Computed values

| formula | symmetry | case | theory | remark | calculated bandgap [eV] | observed |
|---|---|---|---|---|---|---|
| rubidium aluminate | Fd-3m | - | HSE | - | 5.09 | - |
| Al32N31Sb | P-43m | - | HSE | - | 2.22 | - |
| GeTe4Zn2 | I-42m | - | HSE | - | 1.11 | - |
| sulvanite-type copper tantalum selenide | P-43m | - | DD-r²SCANH with spin-orbit coupling | - | 2.60 | band gap 2.35 eV (sulvanite) |
| CuRh3Ti2 | P4/mmm | - | r²SCAN | - | 0.00 | - |
| AlAsSZn | Pca2_1 | - | HSE | - | 2.91 | - |
| Al20CCo4 | P-42m | NM calculation | r²SCAN | - | 0.00 | - |
| BeLiN | P2_1/c | - | HSE | - | 3.90 | - |
| Ag3BaZn2 | P6/mmm | - | r²SCAN+rVV10 | - | 0.00 | - |
| SnTe3 | P4/mmm | - | HSE | - | 0.00 | - |
| BiO4Te | Cc | - | HSE06+D3 | - | 3.97 | - |
| GaSm2Te | Cmcm | - | HSE | 4f levels left out | 0.00 | - |
| inverse spinel NiFe2O4 | Imma | - | r²SCANh | - | 2.01 | - |
| Be15Cu8Ga8HgTe32 | P-4 | - | HSEsol | - | 1.63 | - |
| BaO4Sb2 | C2/m | - | HSE | - | 4.12 | - |
| Bi2MoO10Te2 | C2/c | - | HSE | - | 3.41 | - |